First-principles data

compound	case	functional	remark	result
interstitial N near the a-HfO₂/a-InGaZn₄O₇ interface	0.6 Å into the amorphous HfO2 from interface 2, bonded to 3 O at charge +5, bonded to 1 Hf + 1 In + 1 O + 1 Zn at charge -1	r2SCAN meta-GGA	one site in one model; one charge is only metastable; includes a wider rearrangement of the stack; its depth differs with its charge; the same calculation in HSE06 missed its lab check	trap energy ET − EV for the +2/+1 transition, with respect to the a-InGaZn₄O₇ valence band 1.44 eV
interstitial Ga near the a-Al₂O₃/a-InGaZn₄O₇ interface	0.2 Å past interface 1 into the amorphous Al₂O₃, for q = +3 bound to 4 O, for q = +1 bound to 3 O + 2 Zn	TASK	one site in one model; one charge is only metastable; includes a wider rearrangement of the stack; the defect moves or rebonds away from this site; not converged with the cell's size; its depth differs with its charge; the same calculation in HSE06 missed its lab check	trap energy ET − EV for the +3/+2 transition, with respect to the a-InGaZn₄O₇ valence band 2.53 eV